Computed values

With r²SCAN, we obtain for CsCl-type YAl an imaginary dielectric function ε$_2$ (interband only) at 0.5 eV of 2.1, an imaginary dielectric function ε$_2$ (interband only) at 0.75 eV of 8.0, an imaginary dielectric function ε$_2$ (interband only) at 1 eV of 13, an imaginary dielectric function ε$_2$ (interband only) at 1.25 eV of 27, an imaginary dielectric function ε$_2$ (interband only) at 1.5 eV of 44 and an imaginary dielectric function ε$_2$ (interband only) at 2 eV of 31. With r²SCAN, we obtain for Cs$_3$Sb$_2$(NO$_3$)$_3$F$_6$ (C2/c) a calculated E$_g$ of 3.68 eV.